First-principles data

ωB97M-V/C-PCM//B3LYP-D4 predicts that the aqueous-phase Si–O bond-breaking reaction between H2SO4 and Si(OH)3-OH (3 additional explicit water molecules, 1 M preassociated etchant, associative pathway) (remark: this method missed its lab check) has a Gibbs free energy of the reactant complex relative to the separated reactants at 25 °C of 8.0 kJ mol⁻¹, a free energy of TS1 with respect to the isolated reactants at 25 °C (Si–O formation with 2 H transfers) of 39.7 kJ mol⁻¹, a ΔG for forming the first intermediate, an adduct, from the separate reactants at 25 °C of 43.8 kJ mol⁻¹, a relative free energy at 25 °C of the adduct formed as the second intermediate, with the sum of the isolated reactants set to zero of 45.6 kJ mol⁻¹, a G_rel(TS2) at 25 °C (Si–O bond rupture, isolated reactants = 0) of 41.7 kJ mol⁻¹ and a relative Gibbs energy of the post-reaction complex (25 °C, separated reactants as zero) of 15.6 kJ mol⁻¹.